Simulation summary

compound & space group & functional & energy of mixing from ZnTe and HgTe in the F-43m structure [meV/atom] \\
\hline
ordered Zn$_{0.25}$Hg$_{0.75}$Te & #215 & Stillinger-Weber (force field) & 5.439 \\